According to HSE06 hybrid DFT, LiIn(CN₂)₂ in Pbcn has a calculated VBM–CBM gap of 4.2 eV.